DFT results

* luzonite-type Ga$_{0.75}$Al$_{0.25}$As, rhenium substituting for aluminum, atomically ordered alloy: DD-RSH-CAM (remark: a charge may not be stable) highest thermodynamically stable charge state 2 e
* Al2SbAs [P-4m2], Ni on Al's site, an ordered alloy: DD-RSH-CAM (remark: this method missed its lab check) highest thermodynamically stable charge state 0.00 e, lowest value of q among the stable charge states -1 e
* cubic ordered AlSb$_{0.75}$As$_{0.25}$ [P$\bar{4}$3m], bismuth substituting for aluminum, atomically ordered alloy: HSE06 (remark: a charge may not be stable) highest thermodynamically stable charge state 2 e
* tetragonal PbTiO3 [P4mm], vanadium (V, which isn't a vacancy) on Ti's site: DD-RSH-CAM (remark: this method missed its lab check) highest thermodynamically stable charge state 1 e, lowest value of q among the stable charge states -1 e
* InAlP2 [P-4m2], interstitial Mo: HSE06 (remark: a lower state may be missing; a charge may not be stable; this method missed its lab check) highest thermodynamically stable charge state 3 e
* cubic ordered Ga$_{0.875}$Al$_{0.125}$As [F$\bar{4}$3m], chromium substituting for aluminum, atomically ordered alloy: r2SCAN with HSE06 band edges (remark: this method missed its lab check) highest thermodynamically stable charge state 1 e, lowest value of q among the stable charge states -1 e